We ran RPBE on Ta diffusion along the Σ5(310)[001] STGB in fcc Cu (remark: the same calculation in r2SCAN missed its lab check) and found that its activation enthalpy of diffusion in the [001] direction, including any defect formation enthalpy is 1.54 eV, its activation enthalpy of diffusion in the [1-30] direction, including any defect formation enthalpy is 1.82 eV, its activation energy in the easiest direction minus the bulk value is -0.22 eV and its Qgb,min − Q_bulk + E_seg is -1.04 eV.
We ran DFT-r2SCAN on the non-dissociated 60° dislocation in cadmium telluride in F-43m (1/2⟨110⟩(111) slip system, line along ⟨110⟩, most stable core structure found, dipole array with a core–core distance of 22 Å) (remark: not checked against measurements) and found that its Kb²/4π is 0.210 eV/Å and its excess volume per unit length, mean of the Cd and Te cores is -0.7 Å³/Å.
When the reaction 1/2 F2(g) → F(surface) on initially bare Al(100), after adsorbing 3.1 F per nm² (1.27 nm² cell) is calculated with RPBE//r2SCAN+rVV10 (remark: r2SCAN+rVV10 missed its lab check; a rebuilt layer, which a real surface needn't reach), the cumulative average reaction energy up to this coverage, starting from zero is -4.13 eV and the average ΔE of reaction over the coverage range from 0.8 per nm² to the present coverage is -4.23 eV.
When In2O3 (Ia-3) with H on 4.17% of the O sites (1.9×10²¹ cm⁻³) (periodic array of neutral dopants, at the undoped r2SCAN lattice, no spin-orbit coupling) is calculated with TASK on r2SCAN geometries (remark: not checked against measurements), the free-electron density normalized to the dopant density (n/N_dop) is 1.
When w-AlN:Y with Y at 33.3% of cation sites ((0001) film, +3% epitaxial strain, one Al32Y16N48 SQS supercell, single-domain state) is calculated with DFT-PBEsol (remark: the same calculation in r2SCAN+rVV10 missed its lab check), the substrate-clamped piezoelectric constant d33,f in the out-of-plane direction is 15.28 pm/V.
We ran DFT-HSE06 on Be_Sn defect in a free-standing 1T-SnS2 monolayer (remark: a charge is only barely stable) and found that its charge state with the lowest formation energy at midgap EF is 0.00 e, its highest stable charge state is 2 e and its lowest accessible stable charge state q is -2 e.
We ran optB88-vdW//rev-vdW-DF2 on Ru(acac)(CO)2 on Ru(0001) (acac: acetylacetonate) (remark: the same calculation in rev-vdW-DF2 missed its lab check) and found that its formation energy relative to Ru(s), CH4(g), H2O(g) and H2(g) is 6.00 eV.
We ran PW6B95-D3(BJ)//ωB97X-D3(BJ) on the reactant complex of the gas-phase abstraction Pt(MeCp)(CH3)3 + OH → Pt(MeCp)(CH2)(CH3)2 + H2O (doublet) (remark: not checked against measurements) and found that its enthalpy relative to the separated reactants at 298 K is -20.6 kJ/mol.
We ran DFT-r2SCAN on an O vacancy in a sandwich of monoclinic HfO2(010) between TiN(001) electrodes (interface 1, m-HfO2 side, 6.5 Å from the electrode's surface plane, site bonded to 3 Hf, 9.4×10¹³ /cm²) (remark: one site in one model; not checked against measurements) and found that its defect formation energy for electrons exchanged with the electrode Fermi level, with respect to O2 molecules is 6.58 eV, its E_scav of this O onto an interior N site of the electrode, that N pushed towards or into the interface (negative = favourable) is 6.67 eV, its scavenging energy for moving this site's O into an existing N vacancy in the electrode (negative = favourable) is 2.01 eV and its energy change on moving this site's O atom to the closer interface (negative if energetically favorable) is 0.46 eV.
When the gas-phase reaction Ge(NEt2)4 + H2S → Ge(NEt2)3(SH) + HNEt2 is calculated with PBE0-D3(BJ) (remark: not checked against measurements; a lower saddle may have been missed; the barrier from the reactants' complex may be much higher), the single-step enthalpy barrier at 298 K from separated reactants is 88.3 kJ/mol and the activation entropy ΔS‡ at 298 K and 1 bar, elementary step, referenced to the isolated reactants is -182 J/(mol K).
When Cu interstitial at the interstitial-type Frank partial dislocation in silicon in Fd-3m (Burgers vector 1/3⟨111⟩, line along ⟨110⟩, fault plane (111), core structure: 5/7 ring, with every atom fourfold, one defect per 15.4 Å of line) is calculated with HSE06 on r2SCAN geometries (remark: not checked against measurements), the equilibrium charge state q at the dislocation core for EF = E_VBM + Eg/2 is 1 e, the lowest-formation-energy charge state in the bulk crystal, EF at midgap is 1 e, the charge transition level ε(+1/0) at the dislocation core, relative to the bulk VBM is 0.74 eV and the charge transition level ε(+1/0) in the bulk, relative to the VBM is 1.05 eV.
When gaseous NbCl5 (name: niobium pentachloride) is calculated with ωB97X-D3(BJ), the ZPVE is 0.189 eV, the lowest harmonic wavenumber ν̃_min is 60 cm-1 and the maximum harmonic vibrational wavenumber is 454 cm-1.
We ran DFT (LDA) on wurtzite AlN with Zn on 6.25% of the cation sites and compensating vacancies on 2.08% of the N sites (stress-free, one quasi-random Al45Zn3N47 cell) and found that its ε⊥(0) relative to c at fixed strain is 8.27 and its κ33 (static, fixed strain) is 10.00.
When gaseous RuF4 is calculated with PBE0-D3(BJ), the d_Ru-F (central atom-ligand bond) is 1.836 Å, the intrinsic atomic orbital (IAO) charge of the central Ru atom is 1.95 e and the QTAIM atomic charge q(Ru) at the central atom is 2.22 e.
When an O atom (neighbours Ga at 1.79 Å (which has 4 O), In at 2.08 Å (5 O), In at 2.17 Å (6 O); 2.7 Å from the defect) at an O vacancy holding one H (charge +1; as H on metal; the missing O was bonded to 2 In and 1 Ga; nearest metals In at 2.0 Å, In at 2.2 Å, Ga at 2.9 Å, In at 3.3 Å and In at 3.9 Å) in amorphous In-Ga-Zn oxide (In:Ga:Zn = 4:1:1) is calculated with HSE06 ΔSCF on r2SCAN geometries (remark: not checked against measurements; a learned potential made the glass; includes a lasting rearrangement of the glass; without the cell's charged background, about 0.2 eV higher per unit of positive charge), the core-electron binding energy shift ΔCEBE of O 1s from the O mean in the defect-free film is 0.26 eV.
When adsorbed HCl on bare Ta(110) (non-dissociative adsorption, θ = 0.81 nm⁻²) is calculated with vdW-DF2 (remark: the same calculation in r2SCAN+rVV10 missed its lab check; at best metastable, as a reacted form is lower in r2SCAN+rVV10), the energy of adsorption, negative when adsorption is favorable is -0.19 eV.